Formula, Space group, Case, Method, Remark, Result
Cs1 Cu1 Se1, Cmcm, -1.2% axial strain in the [100] direction, GGA-PBEsol, -, "energy relative to the unstrained cell 0.282 meV/atom; uniaxial stress, positive in tension -0.211 GPa"
D022 TaAl3, I4/mmm, +2% biaxial strain in the (001) plane, MACE-MPA-0 (machine-learned potential), -, "energy relative to the unstrained cell 13.49 meV/atom; mean in-plane stress, positive in tension 6.776 GPa"
CsRbAl2S4, C2, -3% uniaxial strain along [010], MACE-MPA-0 (machine-learned potential), -, "energy relative to the unstrained cell 1.358 meV/atom; uniaxial stress, positive in tension -0.469 GPa"
ordered CsCuTe0.75Se0.25, Cm, "-4.5% strain along the [100] axis, no transverse cell relaxation", PET-OMAD-S (machine-learned potential), -, "energy relative to the unstrained cell 5.682 meV/atom; uniaxial stress, positive in tension -1.064 GPa"
S1 Se1 Zr1, P21/m, ε_biax = +0.75% in the (100) plane, r²SCAN+D3(BJ), -, "energy relative to the unstrained cell 1.261 meV/atom; mean in-plane stress, positive in tension 1.096 GPa"
Ge1 Rb2 Se4 Zn1, I-42m, ε_biax = -1% in the (100) plane, BEEF-vdW, -, "energy relative to the unstrained cell 1.087 meV/atom; mean in-plane stress, positive in tension -0.547 GPa"
As2 Ca1 La1 Pd2, P-3m1, "+3.6% strain along the [11-20] axis, no transverse cell relaxation", PET-OMat-S (machine-learned potential), -, "energy relative to the unstrained cell 12.54 meV/atom; uniaxial stress, positive in tension 4.888 GPa"
In1 P1, -, ε_biax = +2% in the (110) plane, CHGNet 0.3.0 (machine-learned potential), -, "energy relative to the unstrained cell 3.364 meV/atom; mean in-plane stress, positive in tension 1.009 GPa"
Sb2Se2Te, R3m, -1% uniaxial strain along [0001], optB86b-vdW, -, "energy relative to the unstrained cell 0.330 meV/atom; uniaxial stress, positive in tension -0.333 GPa"
ZnSiN2, R3m, "-1.5% biaxial strain in the (10-10) plane, other dimensions held", PET-OMat-S+D3(BJ) (machine-learned potential), -, "energy relative to the unstrained cell 6.609 meV/atom; mean in-plane stress, positive in tension -6.987 GPa"
L12 MnNi3, Pm-3m, +0.8% biaxial strain in the (001) plane, MEAM (force field), -, "energy relative to the unstrained cell 0.918 meV/atom; mean in-plane stress, positive in tension 1.611 GPa"
O3 Sn2, R-3, ε_biax = +2.4% in the (0001) plane, r²SCAN+rVV10, doubtful, energy relative to the unstrained cell 11.49 meV/atom
Ca1 P2 Zn2, P-3m1, ε_biax = +1.5% in the (0001) plane, GGA-PBEsol, -, "energy relative to the unstrained cell 4.293 meV/atom; mean in-plane stress, positive in tension 2.550 GPa"
ordered In0.25Al0.75Sb0.5P0.5, P3m1, +1% axial strain in the [1-100] direction, r²SCAN, -, "energy relative to the unstrained cell 0.779 meV/atom; uniaxial stress, positive in tension 0.956 GPa"
wurtzite GaN, P63mc, "+3% biaxial strain in the (11-20) plane, other dimensions held", AM05, -, "energy relative to the unstrained cell 26.21 meV/atom; mean in-plane stress, positive in tension 11.97 GPa"
zinc-blende SiGe, F-43m, +2.4% uniaxial strain along [001], GFN1-xTB (tight binding), -, "energy relative to the unstrained cell 3.241 meV/atom; uniaxial stress, positive in tension 1.915 GPa"
AlBP2, Pmn21, +0.8% uniaxial strain along [001], MACE-MPA-0 (machine-learned potential), -, "energy relative to the unstrained cell 0.389 meV/atom; uniaxial stress, positive in tension 0.966 GPa"
Ag2 Cd1 S1 Se3 Si1, Cm, ε_biax = +1% in the (001) plane, SevenNet-0 (machine-learned potential), -, "energy relative to the unstrained cell 0.574 meV/atom; mean in-plane stress, positive in tension 0.355 GPa"
Te, P3121, "+1% strain along the [0001] axis, no transverse cell relaxation", r²SCAN, -, "energy relative to the unstrained cell 0.677 meV/atom; uniaxial stress, positive in tension 0.597 GPa"
Ba1 Ni1 O2, Cmcm, shear strain of +1.2% between the [001] and [010] directions, r²SCAN, -, energy relative to the unstrained cell 0.165 meV/atom; shear stress 0.276 GPa
Ag1 Ba1 La1 S3, Cmcm, +1.5% axial strain in the [001] direction, MACE-MPA-0 (machine-learned potential), -, "energy relative to the unstrained cell 1.181 meV/atom; uniaxial stress, positive in tension 0.938 GPa"
ordered Cd0.4Hg0.6S0.2Te0.8, Cm, -1.6% axial strain in the [010] direction, LDA, -, "energy relative to the unstrained cell 1.137 meV/atom; uniaxial stress, positive in tension -0.717 GPa"
Ag2 Ge1 S3, Cc, ε_biax = +0.5% in the (010) plane, GGA-PBEsol, -, "energy relative to the unstrained cell 0.280 meV/atom; mean in-plane stress, positive in tension 0.419 GPa"
MgO, Fm-3m, +1.2% biaxial strain in the (110) plane, BEEF-vdW, -, "energy relative to the unstrained cell 2.834 meV/atom; mean in-plane stress, positive in tension 4.174 GPa"
ordered Hf0.5Zr0.5O2, P-4m2, shear strain of +3% between the [001] and [110] directions, r²SCAN, -, energy relative to the unstrained cell 0.673 meV/atom; shear stress 0.673 GPa
Ca1 F2, Fm-3m, shear strain of +2.25% between the [110] and [001] directions, LDA, -, energy relative to the unstrained cell 0.843 meV/atom; shear stress 0.865 GPa
ordered CuGaS0.5Te1.5, C2, ε_biax = -1% in the (001) plane, GGA-PBEsol, -, "energy relative to the unstrained cell 1.496 meV/atom; mean in-plane stress, positive in tension -0.990 GPa"
YScIn2N4, I-4m2, +4.5% biaxial strain in the (001) plane, GGA-PBEsol, -, "energy relative to the unstrained cell 36.94 meV/atom; mean in-plane stress, positive in tension 9.394 GPa"
beta-cristobalite SiO2, I-42d, "(110) biaxial strain, ε_∥ = +4.5%, ε_⊥ = 0", non-SCC DFTB (tight binding), -, "energy relative to the unstrained cell 18.21 meV/atom; mean in-plane stress, positive in tension 4.370 GPa"
InGaSSe, P3m1, +1.5% biaxial strain in the (0001) plane, rev-vdW-DF2, -, "energy relative to the unstrained cell 2.600 meV/atom; mean in-plane stress, positive in tension 1.173 GPa"
Bi1 In2 La1 Te4, P2/m, "(001) biaxial strain, ε_∥ = +3.6%, ε_⊥ = 0", LDA, -, "energy relative to the unstrained cell 19.82 meV/atom; mean in-plane stress, positive in tension 2.497 GPa"
33R-SiC, R3m, "(0001) biaxial strain, ε_∥ = +3%, ε_⊥ = 0", r²SCAN, -, "energy relative to the unstrained cell 34.21 meV/atom; mean in-plane stress, positive in tension 16.54 GPa"